{"formula": "cubic ZrBaO3", "sg": "Pm-3m, cubic", "xc": "hybrid DFT (HSE06)", "net spin moment [μB/atom]": 0.0}